Simulation summary

Heusler MnCo2Ge by DFT (PBEsol) (remark: doubtful: the average over energy may be far from the value at the Fermi level itself, and can even change the other way) => spin polarisation in the vicinity of the Fermi level 64.71 %
Fe2PtPdNi2 (space group P4/mmm), (110) facet, 3.7 Å slab by DFT (PBEsol) (remark: doubtful) => spin polarisation in the vicinity of the Fermi level -66.63 %
UAuCu4 (space group F-43m), neutral U-on-Au antisite (U_Au), 24-atom supercell by DFT (PBEsol) (remark: not the ground state; doubtful) => spin polarisation in the vicinity of the Fermi level 2.66 %, total spin magnetic moment of the cell 0.966 Bohr magnetons, largest atomic spin magnetic moment 0.272 Bohr magnetons
HfTaSnSe6 (space group P3m1), vanadium on the Ta site, substituted fraction x = 1/4 by r2SCAN+D3(BJ) (remark: doubtful: the average over energy may be far from the value at the Fermi level itself, and can even change the other way) => spin polarisation in the vicinity of the Fermi level 26.06 %
Ti3NbN4 (space group Pm-3m), Fe substituting for Ti, 1 in 12 by HISS => spin polarisation in the vicinity of the Fermi level -16.54 %, largest atomic spin magnetic moment 3.532 Bohr magnetons
PtPdNi4 (space group F-43m), neutral missing Pd atom (v_Pd), 24-atom supercell by r2SCAN meta-GGA => spin polarisation in the vicinity of the Fermi level -75.45 %, largest atomic spin magnetic moment 0.931 Bohr magnetons
MnAu8Cu2, thin (110)-oriented layer, slab thickness of about 8 Å, indexed in the ordered cell, Au atoms nearest the surface replaced with Hg by DFT (PBEsol) (remark: doubtful) => spin polarisation in the vicinity of the Fermi level 0.07 %
V3Co13 (space group Amm2), neutral missing Co atom (Va_Co) (site 7 of 7), 32-atom supercell by WC (remark: doubtful: the average over energy may be far from the value at the Fermi level itself, and can even change the other way) => spin polarisation in the vicinity of the Fermi level -29.21 %